Calculated properties

Within HSE06 on r²SCAN geometries, a Ga atom (bonded to 4 O; 3.48 Å from the defect) at interstitial H (charge +1; as a hydroxyl; nearest metals Ga at 2.3 Å, Zn at 2.5 Å, Zn at 2.7 Å, In at 2.8 Å and In at 3.5 Å) in melt-quenched amorphous InGaZnO4 (quench rate 270 K/ps) (remark: such values missed their lab check; a learned potential made the glass; includes a lasting rearrangement of the glass) is found to have a quadrupole coupling C_Q of ⁷¹Ga of -16.7 MHz.